r2SCAN+rVV10 run on Cu3Au(111) on YAlO3(100) (orthorhombic perovskite structure) finished: interface spacing = 2.18 Å
r2SCAN+rVV10 run on Cu (111)/fluorite-structured SrF2 (111) stack finished: interface spacing = 2.42 Å
r2SCAN+rVV10 run on Pd (111)/B-type pentoxide-structured Nb2O5 (110) stack finished: interface spacing = 2.00 Å
r2SCAN+rVV10 run on Ti (0001)/matlockite-structured LaOCl (001) stack finished: interface spacing = 2.01 Å
r2SCAN+rVV10 run on Ir (001)/cuprite-structured Cu2O (111) stack finished: interface spacing = 1.76 Å
r2SCAN+rVV10 run on Pd (001)/wurtzite-structured ZnO (10−10) stack finished: interface spacing = 1.91 Å
r2SCAN+rVV10 run on Cr (110)/rock salt-structured TiC (110) stack finished: interface spacing = 1.41 Å
r2SCAN+rVV10 run on Pt (001)/rock salt-structured KCl (110) stack finished: interface spacing = 2.53 Å
r2SCAN+rVV10 run on Ir(001) on HfO2(100) (polar orthorhombic hafnia structure) finished: interface spacing = 1.53 Å
r2SCAN+rVV10 run on Re (0001)/TaN (110) (rock salt type) stack finished: interface spacing = 2.04 Å
r2SCAN+rVV10 run on Li (110)/rock salt-structured HfC (110) stack finished: interface spacing = 2.01 Å
r2SCAN+rVV10 run on Zr (0001)/rock salt-structured KCl (001) stack finished: interface spacing = 3.04 Å
r2SCAN+rVV10 run on Ag (001)/ilmenite-structured ZnTiO3 (0001) stack finished: interface spacing = 1.85 Å
r2SCAN+rVV10 run on Ni (111)/andalusite-structured Al2SiO5 (101) stack finished: interface spacing = 1.60 Å
r2SCAN+rVV10 run on Ag(111) on Y2Si2O7(111) (thortveitite structure) finished: interface spacing = 2.27 Å
r2SCAN+rVV10 run on Ag (001)/wolframite-structured ZnWO4 (010) stack finished: interface spacing = 2.23 Å
r2SCAN+rVV10 run on Pt (111)/fluorite-structured CaF2 (111) stack finished: interface spacing = 2.54 Å
r2SCAN+rVV10 run on Pd (001)/rock salt-structured MgO (001) stack finished: interface spacing = 2.47 Å
r2SCAN+rVV10 run on AgMg (110)/Sr-terminated orthorhombic perovskite-structured SrHfO3 (101) stack finished: interface spacing = 2.79 Å
r2SCAN+rVV10 run on Ni (111)/HfO2 (210) (polar orthorhombic hafnia type) stack finished: interface spacing = 1.61 Å
r2SCAN+rVV10 run on Ir(001) on ZrO2(−111) (baddeleyite structure) finished: interface spacing = 1.53 Å
r2SCAN+rVV10 run on CoAl (110)/ZrO2 (001) (baddeleyite type) stack finished: interface spacing = 1.31 Å
r2SCAN+rVV10 run on Tl (0001)/rock salt-structured CaO (001) stack finished: interface spacing = 3.04 Å
r2SCAN+rVV10 run on Ta(110) on NaTaO3(120) (orthorhombic perovskite structure) finished: interface spacing = 1.26 Å
r2SCAN+rVV10 run on Ag(111) on Sr-ended SrHfO3(010) (orthorhombic perovskite structure) finished: interface spacing = 2.69 Å
r2SCAN+rVV10 run on Pd (001)/rock salt-structured SrO (001) stack finished: interface spacing = 2.51 Å
r2SCAN+rVV10 run on Pt (111)/scheelite-structured CaWO4 (112) stack finished: interface spacing = 1.90 Å
r2SCAN+rVV10 run on Sn (100)/rock salt-structured NaF (110) stack finished: interface spacing = 2.81 Å
r2SCAN+rVV10 run on Cu (001)/litharge-structured SnO (001) stack finished: interface spacing = 2.18 Å
r2SCAN+rVV10 run on Ag (111)/cubic perovskite-structured KMgF3 (110) stack finished: interface spacing = 2.39 Å
r2SCAN+rVV10 run on K (110)/Hf-terminated orthorhombic perovskite-structured SrHfO3 (101) stack finished: interface spacing = 1.90 Å
r2SCAN+rVV10 run on TiN (001)/TiO2 (101) (anatase type) stack finished: interface spacing = 1.97 Å